{"formula": "ordered Ba0.5Sr0.5S0.25Se0.75", "sg": "#47", "xc": "r2SCAN+D3(BJ)-ATM", "remark": "doubtful", "electron band mass [mₑ]": 0.41}
{"formula": "OsSi4P4", "sg": "#1", "case": "-3% uniaxial strain along [010]", "xc": "r²SCAN", "lattice constant a [angstrom]": 4.987, "unit-cell parameter b [angstrom]": 5.468, "lattice constant c [angstrom]": 6.211, "crystal density [g/cc]": 4.739, "average nearest-neighbor distance [angstrom]": 2.254, "shortest P nearest-neighbour distance [angstrom]": 2.200}